Calculated properties

1. tetragonal GeSi2 in I-4m2, uniaxial [001] strain of +2%: HSE06@PBE theoretical smallest direct gap 1.337 eV
2. monoclinic SnSi7 in Pm, +1.5% equibiaxial strain in (100): r2SCAN lowest optical phonon at the zone centre (negative if imaginary) 63.16 cm⁻¹